Simulation summary

GGA-PBEsol run on TiSiO4 (space group P6_3, no. 173), at the lattice parameters of GeSiO4 (remark: doubtful) finished: ⟨d_NN⟩ (Ti site, 4-fold coordination) = 1.789 Å
GGA-PBEsol run on TiGeSi4N8 (space group Pm, no. 6) finished: ⟨d_NN⟩ (Ti site, 4-fold coordination) = 1.885 Å
r²SCAN run on Ti2GeO6 (space group C2, no. 5) finished: ⟨d_NN⟩ (Ti site, 4-fold coordination) = 1.815 Å
GGA-PBEsol run on TiO2 (space group C2, no. 5) finished: ⟨d_NN⟩ (Ti site, 4-fold coordination) = 1.814 Å
GGA-PBEsol run on TiC3O8 (space group C2, no. 5) finished: ⟨d_NN⟩ (Ti site, 4-fold coordination) = 1.870 Å